Computed values

Janus SnSSe, under biaxial strain of +0.8% in the (0001) plane; PBE+D3(BJ); unit-cell parameter a 3.784 Å; length of lattice vector c 5.860 Å; calculated density 5.250 g/cc; mean nearest-neighbor separation 2.652 Å; shortest Se–neighbor distance in the first coordination shell 2.708 Å; first-shell Se bond distance (max.) 2.708 Å
Si4 Ti1 Zr1 in F222, no. 22, (010) in-plane biaxial strain of +1.6%, no out-of-plane cell relaxation; DFT-PBEsol; density of electronic states g(E) within roughly 0.2 eV on either side of the Fermi level 0.362 states/eV per atom; strain energy 9.404 meV per atom; mean in-plane stress (negative in compression) 6.391 GPa
Ag2 Mg1 S4 Sn1 in I-4, no. 82; DFT-HSE06; computed E_g^dir 1.848 eV
InGa3Se4 in P3m1; GW (G₀W₀@PBE); computed E_g 1.47 eV
O3-sodium cobalt oxide; PBE+U; average volume per atom 9.7 Å³/atom
vacancy-ordered double perovskite rubidium hexachlorotellurate in Fm-3m, no. 225, under biaxial strain of -2.4% in the (001) plane; DFT-PBE; electron effective mass 0.64 m_e
BST50 in Pmm2, no. 25; PET-OMat-S+D3(BJ) (machine-learned potential) (remark: doubtful: the cell's symmetry or starting geometry may have kept it from a lower structure); average volume per atom 12.5 Å³/atom
baddeleyite-type titanium dioxide in P21/c, no. 14, (001) in-plane biaxial strain of +1.6%, no out-of-plane cell relaxation; DFT-PBEsol; strain energy 6.925 meV per atom; mean in-plane stress (negative in compression) 7.433 GPa
zinc blende aluminum phosphide in F-43m, no. 216, under biaxial strain of -3% in the (110) plane; DFT-PBE; calculated density 2.402 g/cc; mean nearest-neighbor separation 2.339 Å; shortest Al–neighbor distance in the first coordination shell 2.339 Å; first-shell Al bond distance (max.) 2.369 Å; lattice strain perpendicular to the (110) planes 2.073 % [measured: unstrained AlP (F-43m): density 2.38 g/cm³ (298 K)]
As2 Co1 Li2 Mn1 in P-4m2, no. 115, +0.8% uniaxial strain parallel to [100]; DFT-PBE (remark: doubtful); computed E_g 0.00 eV
Cd5S2SeTe2 in R3m, +2% biaxial strain in the (0001) plane, other dimensions held; Stillinger-Weber (force field); strain energy 8.396 meV per atom; mean in-plane stress (negative in compression) 2.246 GPa
Fe3 Ru3 Si4 Y2 in P2/m, no. 10; PET-OMat-S (machine-learned potential) (remark: without LO-TO splitting); highest phonon wavenumber at q = 0 (without LO–TO splitting) 448 cm⁻¹